Calculated properties

At the DD-PBE0 level, chlorine interstitial (Cl_i) in amorphous Ga-Zn oxide with Ga:Zn = 2:1 (E_F = E_CBM, with respect to ½Cl₂, site geometry at charge -1: chloride ion, d(Cl–Zn) = 2.29 Å, d(Cl–Ga) = 2.42 Å) (remark: a learned potential made the glass; not checked against measurements; one site in one model) shows an E_form, charge state -1 of -1.71 eV.